Computed values

(BrCl)2(BrF3) (P1) by an independent-particle absorption spectrum (r2SCAN+rVV10, shifted to HSE06's gap) -> double refraction for 589 nm light 0.954, refractive index at a wavelength of 589 nm 2.08, calculated blueshift of the optical absorption onset from the electronic band gap 0.08 eV
GaSn2Br5 (#60) by an independent-particle absorption spectrum (r2SCAN+rVV10, shifted to HSE06's gap) -> double refraction for 589 nm light 0.141, refractive index at a wavelength of 589 nm 2.63, calculated blueshift of the optical absorption onset from the electronic band gap 0.27 eV
tin tungstate (#14) by an independent-particle absorption spectrum (r2SCAN, shifted to HSE06's gap) -> double refraction for 589 nm light 0.179, refractive index at a wavelength of 589 nm 2.46, calculated blueshift of the optical absorption onset from the electronic band gap 0.06 eV
LaSbN2 (#15) by an independent-particle absorption spectrum (r2SCAN+rVV10, shifted to HSE06's gap) -> double refraction for 589 nm light 1.323, refractive index at a wavelength of 589 nm 3.70, calculated blueshift of the optical absorption onset from the electronic band gap 0.84 eV
Cs3BAs2 (#15) by an independent-particle absorption spectrum (r2SCAN+rVV10, shifted to HSE06's gap) -> double refraction for 589 nm light 1.018, refractive index at a wavelength of 589 nm 2.56, calculated blueshift of the optical absorption onset from the electronic band gap 0.10 eV
Hg3Ge2O5 (#5) by an independent-particle absorption spectrum (r2SCAN, shifted to HSE06's gap) -> double refraction for 589 nm light 1.562, refractive index at a wavelength of 589 nm 2.89, calculated blueshift of the optical absorption onset from the electronic band gap 0.83 eV
lithium magnesium nitride (#166) by an independent-particle absorption spectrum (r2SCAN+rVV10, shifted to HSE06's gap) -> double refraction for 589 nm light 0.140, refractive index at a wavelength of 589 nm 2.21, calculated blueshift of the optical absorption onset from the electronic band gap 0.14 eV
Ca4AsCl5 (#164) by an independent-particle absorption spectrum (r2SCAN, shifted to HSE06's gap) -> double refraction for 589 nm light 0.015, refractive index at a wavelength of 589 nm 1.97, calculated blueshift of the optical absorption onset from the electronic band gap 0.00 eV
Sr3Al2N4 (#52) by an independent-particle absorption spectrum (r2SCAN, shifted to HSE06's gap) -> double refraction for 589 nm light 0.018, refractive index at a wavelength of 589 nm 2.28, calculated blueshift of the optical absorption onset from the electronic band gap 0.56 eV
AgBaTeF (#129) by an independent-particle absorption spectrum (r2SCAN+rVV10, shifted to HSE06's gap) -> double refraction for 589 nm light 0.116, refractive index at a wavelength of 589 nm 2.65, calculated blueshift of the optical absorption onset from the electronic band gap 0.05 eV
HgGa2Se2 (P-6m2) by an independent-particle absorption spectrum (r2SCAN+rVV10, shifted to HSE06's gap) -> double refraction for 589 nm light 0.149, refractive index at a wavelength of 589 nm 3.10, calculated blueshift of the optical absorption onset from the electronic band gap 0.28 eV
RbCu2TaS4 (#28) by an independent-particle absorption spectrum (r2SCAN, shifted to HSE06's gap) -> double refraction for 589 nm light 0.270, refractive index at a wavelength of 589 nm 2.30, calculated blueshift of the optical absorption onset from the electronic band gap 0.34 eV
Sr3YSbTe3 (P4/mmm) by an independent-particle absorption spectrum (r2SCAN+rVV10, shifted to HSE06's gap) -> double refraction for 589 nm light 0.042, refractive index at a wavelength of 589 nm 3.17, calculated blueshift of the optical absorption onset from the electronic band gap 0.01 eV
Li11Ta3O9F4 (#8) by an independent-particle absorption spectrum (r2SCAN+rVV10, shifted to HSE06's gap) -> double refraction for 589 nm light 0.379, calculated blueshift of the optical absorption onset from the electronic band gap 0.64 eV
Br4Cl3F (#38) by an independent-particle absorption spectrum (r2SCAN+rVV10, shifted to HSE06's gap) -> double refraction for 589 nm light 1.379, refractive index at a wavelength of 589 nm 2.38, calculated blueshift of the optical absorption onset from the electronic band gap 0.18 eV
K2Sn3S6 (#12) by an independent-particle absorption spectrum (r2SCAN+rVV10, shifted to HSE06's gap) -> double refraction for 589 nm light 0.803, calculated blueshift of the optical absorption onset from the electronic band gap 0.26 eV
Ca3SnTe4 (#139) by an independent-particle absorption spectrum (r2SCAN+rVV10, shifted to HSE06's gap) -> double refraction for 589 nm light 0.772, refractive index at a wavelength of 589 nm 2.38, calculated blueshift of the optical absorption onset from the electronic band gap 0.00 eV
K4ZnPF3 (#194) by an independent-particle absorption spectrum (r2SCAN+rVV10, shifted to HSE06's gap) -> double refraction for 589 nm light 0.441, refractive index at a wavelength of 589 nm 2.04, calculated blueshift of the optical absorption onset from the electronic band gap 0.22 eV
rubidium tribromide (#166) by an independent-particle absorption spectrum (r2SCAN, shifted to HSE06's gap) -> double refraction for 589 nm light 1.261, refractive index at a wavelength of 589 nm 2.16, calculated blueshift of the optical absorption onset from the electronic band gap 0.27 eV
K2NiF4-type cesium tetrachlorocadmate (#139) by an independent-particle absorption spectrum (r2SCAN+rVV10, shifted to HSE06's gap) -> double refraction for 589 nm light 0.008, refractive index at a wavelength of 589 nm 1.72, calculated blueshift of the optical absorption onset from the electronic band gap 0.54 eV
BaPdS2 (#63) by an independent-particle absorption spectrum (r2SCAN+rVV10, shifted to HSE06's gap) -> double refraction for 589 nm light 0.997, refractive index at a wavelength of 589 nm 3.00, calculated blueshift of the optical absorption onset from the electronic band gap 0.68 eV
Th(CN2)2 (#139), gap: own, wavelength: 589, thickness: 500 by DFT (r2SCAN) -> double refraction for 589 nm light 1.051, Abbe number 14.3
HgTeO4 (#13) by an independent-particle absorption spectrum (r2SCAN+rVV10, shifted to HSE06's gap) -> double refraction for 589 nm light 0.124, refractive index at a wavelength of 589 nm 2.13, calculated blueshift of the optical absorption onset from the electronic band gap 0.65 eV
B2CN2 (Cm) by an independent-particle absorption spectrum (r2SCAN+rVV10, shifted to HSE06's gap) -> double refraction for 589 nm light 2.522, refractive index at a wavelength of 589 nm 3.00, calculated blueshift of the optical absorption onset from the electronic band gap 0.05 eV